r²SCAN run on Ti₂TaSiC₄ (space group P3m1) finished: crystallographic density Dx = 5.774 g/cm^3, average distance from each atom to its closest neighbor = 1.976 Å, unit cell dimension a = 3.311 Å, unit cell dimension c = 10.69 Å, ⟨dNN⟩ (Ta site, 4-fold coordination) = 2.063 Å